Calculated properties

When an O atom (bonded to 1 Al at 1.74 Å, 1 Zn at 1.97 Å and 1 In at 2.18 Å; 3.1 Å from the defect's centre; 2.0 Å into the amorphous InGa3Zn2O8 from the interface) at an O vacancy with added S (charge 0; 0.6 Å into the amorphous Al2O3 from the interface) in a stack of amorphous Al2O3/amorphous InGa3Zn2O8 heterostructure is calculated with r2SCAN ΔSCF on HSE06 geometries (remark: atoms' shifts narrowly missed their lab check; one small model of the interface; includes a wider rearrangement of the stack), the change in the same atom's O 1s binding energy on introducing the defect is 0.31 eV. We ran HSE06 on a nearest-neighbor Mg(Si)–H(i) pair in beta-Si3N4 (lowest formation energy configuration for each q) (remark: the supercell may bias an open shell's anisotropy; not checked against measurements) and found that its Fermi level above EV at which the stable charge state changes between 0 and -1, for a hydrostatic volume change of -1.5% is 0.703 eV, its Fermi level above EV at which the stable charge state changes between 0 and -1, for a hydrostatic volume change of +1.5% is 0.701 eV, its defect level E(0/-1) − Ev, (001) biaxial strain of -2% is 0.555 eV, its defect level E(0/-1) − Ev, (001) biaxial strain of +2% is 0.843 eV, its ε(0/-1) − E_VBM for the lowest-energy orientation under [100] uniaxial stress at -1% strain is 0.678 eV and its ε(0/-1) − E_VBM for the lowest-energy orientation under [100] uniaxial stress at +1% strain is 0.759 eV. When Al on Y's site next to Zr on Y's site in cubic Y2O3 (Ia-3) (charge +2, C1 symmetry, local vibrational mode: the only one found about its light atoms, mainly a stretch of O-Al) is calculated with RPBE at r2SCAN's lattice (remark: its lab check passed, but had no case like this; may lie within the host's longitudinal optical band), the ω_harm is 610 1/cm. When the gas-phase formation of SiH3Br and HBr from SiH2Br2 and H2 by protonolysis is calculated with transition-state theory with Eckart tunneling on CCSD(T)//ωB97X-D3(BJ) (remark: the same calculation in ωB97M-V missed its lab check on rates; its basis overbinds saddles with such heavy atoms, so the barrier is probably too low), the log10 of the high-pressure-limit rate constant (cm³ molecule⁻¹ s⁻¹) at 100 °C is -42.3, the log10 of the high-pressure-limit rate constant (cm³ molecule⁻¹ s⁻¹) at 200 °C is -35.9, the log10 of the high-pressure-limit rate constant (cm³ molecule⁻¹ s⁻¹) at 300 °C is -31.6 and the log10 of the high-pressure-limit rate constant (cm³ molecule⁻¹ s⁻¹) at 400 °C is -28.6.